Task: estimate the r2SCAN+rVV10 result for a (11-20)-oriented surface of AlB2-type YB2 (P6/mmm, no. 191) (11.5 Å thick film).
Answer: calculated band gap 0.00 eV
In the lab, bulk YB2 (P6/mmm) shows a band gap of 0 eV (metallic, no gap).